DFT results

ErPt2Si (space group Pnma, No. 62) by DFT (PBE) → density 13.94 g/cm³, energy above competing phases -52 meV/atom, states at Fermi level 0.38 per eV per atom
double perovskite Ca2MnReO6 (space group P21/c) by r2SCAN meta-GGA → density 5.93 g/cm³, cohesive energy 5.71 eV/atom
Tl4TeO3 (space group P-1, No. 2) by r2SCAN+rVV10 → density 9.40 g/cm³, cohesive energy 3.36 eV/atom
Cs2AgFeF6 (space group Fm-3m) by r2SCAN+U → density 5.22 g/cm³, energy above competing phases -27 meV/atom
Eu2IBrF2 (space group P4/nmm) by r2SCAN+rVV10 → density 6.49 g/cm³, energy above competing phases 0 meV/atom, cohesive energy 4.78 eV/atom
CuGa3P2Se2 (space group P-4m2, No. 115) by r2SCAN meta-GGA → density 4.87 g/cm³, energy above competing phases 8 meV/atom, cohesive energy 3.57 eV/atom
Ba3Au (space group R-3c) by r2SCAN meta-GGA → density 4.69 g/cm³, energy above competing phases 5 meV/atom, cohesive energy 2.81 eV/atom, states at Fermi level 0.72 per eV per atom
LiB (space group P63/mmc) by r2SCAN meta-GGA → density 1.36 g/cm³, cohesive energy 4.10 eV/atom, states at Fermi level 0.17 per eV per atom
CsSbSe3 (space group P-1, No. 2) by optB86b-vdW → density 4.79 g/cm³, energy above competing phases 28 meV/atom
YIn2 (space group Imma, No. 74) by r2SCAN meta-GGA → density 6.88 g/cm³, energy above competing phases 30 meV/atom, cohesive energy 3.53 eV/atom, states at Fermi level 0.58 per eV per atom
Fe5Sb4 (space group P63/mmc, No. 194) by DFT (PBE) → density 8.46 g/cm³, energy above competing phases 78 meV/atom, cohesive energy 3.86 eV/atom, states at Fermi level 0.95 per eV per atom
CoMn2F6 (space group C2/c) by r2SCAN+U → density 4.50 g/cm³, energy above competing phases 30 meV/atom
TlCrMo2O8 (space group P-3) by r2SCAN meta-GGA → density 4.82 g/cm³, energy above competing phases 5 meV/atom, cohesive energy 5.36 eV/atom
Li2Fe4S7 (space group P1) by r2SCAN meta-GGA → density 2.88 g/cm³, cohesive energy 3.99 eV/atom
K2HgSnSe4 (space group I-42m, No. 121) by DFT (PBE) → density 4.87 g/cm³, energy above competing phases -1 meV/atom, cohesive energy 2.67 eV/atom [experiment: K2HgSnSe4 (tetragonal): density 5.237 g/cm³ (X-ray density)]
Cr2Nb4O13 (space group C2/m, No. 12) by r2SCAN+U → density 3.94 g/cm³, energy above competing phases 93 meV/atom
CrSi2O5(OH) (space group C2, No. 5) by r2SCAN+U → density 3.03 g/cm³, energy above competing phases 9 meV/atom
RhPtAg2Zn4 (space group P4/mmm) by r2SCAN+rVV10 → density 11.15 g/cm³, cohesive energy 3.45 eV/atom, states at Fermi level 0.218 per eV per atom
ScCoH4 (space group Cmcm, No. 63), spin-restricted by r2SCAN meta-GGA → density 4.27 g/cm³, cohesive energy 3.41 eV/atom, states at Fermi level 0.33 per eV per atom
Li2Ge2Se5 (space group Cmc21) by r2SCAN meta-GGA → density 4.02 g/cm³, energy above competing phases 10 meV/atom, cohesive energy 3.32 eV/atom
NaMn2N3 (space group C2) by r2SCAN meta-GGA → density 5.10 g/cm³, energy above competing phases 151 meV/atom, cohesive energy 3.96 eV/atom, states at Fermi level 0.13 per eV per atom
strontium aluminate (space group Ama2, No. 40) by r2SCAN meta-GGA → density 3.54 g/cm³, cohesive energy 6.21 eV/atom
lead(II) bromide (space group P42/mnm, No. 136) by r2SCAN+rVV10 → density 5.38 g/cm³, energy above competing phases 59 meV/atom, cohesive energy 3.02 eV/atom [experiment: PbBr2 (Pnma): density 6.66 g/cm³, cohesive energy 2.42 eV per atom (heats of formation)]
LaCu4Zn2 (space group I4/mmm, No. 139) by r2SCAN meta-GGA → density 8.11 g/cm³, cohesive energy 3.41 eV/atom, states at Fermi level 0.407 per eV per atom